Calculated properties

With HISS, we obtain for O vacancy decorated with 2 F atoms near the amorphous HfO2/amorphous InGa3Zn2O8 interface (0.1 Å into the a-HfO2 from interface 2) (remark: one site in one model; a metastable level in HSE06; includes a wider rearrangement of the stack; involves a charge at which the stack's own anions bond to each other; the same calculation in HSE06 missed its lab check) a defect level (+2/+1) above EV of a-InGa3Zn2O8 of 1.73 eV.